Crystal  Case  Functional  Remark  Result
gas-phase reaction WMe6 + H2O → WMe5(OH) + CH4  -  transition-state theory on PBE0-D3(BJ)  not checked against measurements; the barrier from the reactants' complex may be much higher  log10 of the pseudo-first-order rate coefficient (s⁻¹) at 200 °C under 100 Pa of the co-reactant -3.2; log10 of the pseudo-first-order rate coefficient (s⁻¹) at 300 °C under 100 Pa of the co-reactant -2.3; log10 of the pseudo-first-order rate coefficient (s⁻¹) at 400 °C under 100 Pa of the co-reactant -1.7
gas-phase dissociative ionization e⁻ + EtNH2 → NHEt + H⁺ + 2 e⁻  parent molecule: ethylamine  CCSD(T)//ωB97X-D3(BJ)  -  thermochemical threshold E_th(0 K) 17.81 eV
Si(100)-(2×1) surface made up of H–Si–Si–OH dimers with all OH groups on one side of the row  band of the rock of CH3 bonded to N (mixed with the rock of CH3 bonded to C; the lower in wavenumber of 2 such; 4 modes per cell) at the reacting site after the step O-H* + Hf(NEtMe)4 → O-Hf(NEtMe)3* + HNEtMe, 1.2 nm² per periodic cell  r2SCAN+rVV10  the product may have lower forms  ω_harm (lowest mode of the band) 1097 1/cm; highest harmonic frequency in the band 1135 1/cm
Rh_Ti substitutional defect in amorphous Ti42Si8N50  site-averaged  RPBE on r2SCAN geometries  not checked against measurements; a learned potential made the glass; some hops don't start from their lowest state; some hops differ from the host atom's; sites were chosen for an easy hop of the host's atom  binding energy with an adjacent titanium vacancy, positive when binding is favorable -0.11 eV
non-crystalline SiO2 with 4.1 surface OH groups per square nanometer  reaction OH* + BuSH → SBu* + H2O (BuSH = butanethiol), 1.45 nm² supercell, gas pressure 10 Pa  transition-state theory on ωB97M-V//r2SCAN+rVV10  r2SCAN+rVV10 missed its lab check on sticking probabilities; one patch of a glass that a learned potential made; the slab has a lower form  lg(r_net / s⁻¹) per site, competing pathways excluded, T = 150 °C -11.0; lg(r_net / s⁻¹) per site, competing pathways excluded, T = 250 °C -9.1; lg(r_net / s⁻¹) per site, competing pathways excluded, T = 350 °C -7.9; lg(r_net / s⁻¹) per site, competing pathways excluded, T = 450 °C -6.9
zinc-blende ZnTe  substitutional Ti impurity at the Zn site (Ti_{Zn}), μ_i = μ_i(pure element) for every species  HSE06  a hybrid suits this metal reservoir poorly; not checked against measurements  formation energy for E_F in the middle of the band gap 0.16 eV; favoured charge state with the Fermi energy at the middle of the band gap 0.00 e; formation energy E_f of the defect with charge +1 for a Fermi level at the top of the valence band -0.49 eV; formation energy E_f of the defect with charge 0 for a Fermi level at the top of the valence band 0.16 eV
bare (001) surface of C54-TiSi2  Cl atom (in Cl3Si; bonded to Si) of reacted SiCl4 (split into Cl3Si (on Si and Ti) and Cl (on Ti)), coverage 0.64 × 10¹⁴ cm⁻²  r2SCAN ΔSCF on r2SCAN+rVV10 geometries  its lab check passed, but had no case like this; the thin slab distorts; the surface is metastable, as it has a lower form; other products may be lower  Cl 2p3/2 binding energy (referenced to the Fermi level, calibrated to one measured line) 200.07 eV
amorphous InGaZnO4 of low density (4.75 g/cm³)  O atom (bonded to 1 In and 2 Zn; to 2 In and 2 Zn without the defect; 3.48 Å from the defect) at an O vacancy (charge 0; the missing O was bonded to 2 In and 1 Zn; nearest metals In at 1.8 Å, Zn at 2.2 Å, In at 2.5 Å, Ga at 3.3 Å and In at 3.6 Å)  HSE06 on r2SCAN geometries  such values missed their lab check; a learned potential made the glass; includes a lasting rearrangement of the glass  C_Q (e²qQ/h) of ¹⁷O 5.23 MHz
splitting of chemisorbed MoOCl3 into adsorbed MoOCl2 and a chlorine adatom on Si-terminated MoSi2(112) with the tetragonal structure  -  harmonic transition-state theory on r2SCAN+rVV10//rev-vdW-DF2  the same calculation in rev-vdW-DF2 missed its lab check on barriers; it probably has a faster way to split  log10(k_1/s⁻¹), forward step, T = 200 °C 12.3; log10(k_1/s⁻¹), forward step, T = 300 °C 12.3; log10(k_1/s⁻¹), forward step, T = 400 °C 12.3; log10 of the reverse rate constant in s⁻¹ at 300 °C, per site at unit coverages 2.2; log10 of the reactive sticking coefficient at 300 °C 0.0
formation of Ta(CH3O)2N* and CH3OH* from Ta(CH3O)3N* and H* on the nitrogen-terminated (10-11) facet of ε-TaN  -  optB88-vdW//rev-vdW-DF2  the same calculation in rev-vdW-DF2 missed its lab check; the saddle is only one stage's, and another may be higher; DFT didn't follow the whole path  E_TS − E_IS, with the reactants adsorbed separately as the initial state 2.18 eV
a free-standing (001) film of 2 cation layers cut from polar orthorhombic (Pca21) HfO2  polar axis c, 1×2 cell, with 1 × (O²⁻ added on the positive face and O²⁻ taken off on the negative face) per 52 Å² cell, faces named by its polarization as cut  r2SCAN+rVV10  not checked against measurements; the film left that phase as it relaxed, and what it became depends on the search  percent change in the distance between cation planes 1 and 2 with respect to the bulk (counting from the positively polarized surface) -8.0 %
bilayer of α-In2Se3-type Ga2S3 (fourfold side down) on α-In2Se3-type Ga2S3 (fourfold side up) sliding from AcBbA BcCaB to AcBbA CaAbC stacking  sites labeled bottom to top, uppercase for anions and lowercase for cations  r2SCAN+rVV10  not checked against measurements  line energy of a shear domain wall in the Frenkel-Kontorova model 0.662 eV/nm; tensile-type domain boundary energy (Frenkel-Kontorova) 1.256 eV/nm; tensile soliton width (Frenkel-Kontorova model) 7.53 nm